Calculations on trigonal PdPtSb2 [P-3m1] with r2SCAN yield a width of the hyperbolic region of 0.00 eV and an average interband contribution to Im(ε) in the 800–2500 nm range of 38.
Calculations on orthorhombic Y4RuTe3 [Cmmm] with r²SCAN+rVV10 yield a reflectance trough wavelength of 460 nm and a dip reflectance of 31 %.
With r2SCAN, we obtain for monoclinic Y2In2Al [C2/m] a n(Y 4d) per atom summed over filled states of 2.0, an EF-referenced center of mass of the occupied Y 4d partial DOS of -1.64 eV, a n(In 5s) per atom summed over filled states of 1.1, an EF-referenced center of mass of the occupied In 5s partial DOS of -5.95 eV, a n(In 5p) per atom summed over filled states of 2.3 and an EF-referenced center of mass of the occupied In 5p partial DOS of -2.38 eV.
With HSE06, we obtain for tetragonal VRhGe [P4/nmm] a calculated Eg of 0.0 eV.
Calculations on tetragonal CrNiIr6 [P4/mmm] with r2SCAN yield a net magnetization of 0.1 Bohr magnetons per atom.
Calculations on V9Ir [C2/m] with r2SCAN yield a N_3d(EF) of V in states/(eV·V atom) of 1.10 and a N_5d(EF) of Ir in states/(eV·Ir atom) of 0.21.
Calculations on BiSc6Se2S3 [C2/m] with r2SCAN yield a plasma frequency of 3.09 eV, an rms Fermi velocity ⟨v_F²⟩^(1/2) of 4.30 ×10⁵ m/s, a ρ0λ product of 24.0 ×10⁻¹⁶ Ω m², a ħω_p,min of 2.27 eV, a largest intraband plasma frequency of 3.59 eV and a resistivity scaling figure of merit ρλ for the best axis of 19.1 ×10⁻¹⁶ Ω m².
With r²SCAN+SOC, we obtain for trigonal GaGeSe3 [P-31m] a r2SCAN Eg w/ SOC of 0.93 eV.